Computed values

1. Ge2HfN4 (Pm): DFT (r2SCAN) density 6.550 g/cm³, mean distance to the nearest neighbour 1.867 Å, lattice constant a 8.157 Å, lattice constant b 3.192 Å, lattice constant c 8.292 Å, β of the conventional cell 116.9 °
2. ordered W₀.₂₅Mo₀.₇₅S₀.₇₅Se₁.₂₅ (P3m1, #156), under biaxial strain of +2.4% in the (0001) plane, other dimensions fixed: rev-vdW-DF2 calculated smallest direct gap 1.228 eV